## Ir substituting for one Ni atom at a depth of 1.4 Å in Al-terminated NiAl(100)
RPBE on rescaled rev-vdW-DF2 geometries results
remark: the same calculation in rev-vdW-DF2 missed its lab check on pure metals
solute segregation energy (zero at the corresponding site 4.3 Å deep, negative where this site is more stable): -0.14 eV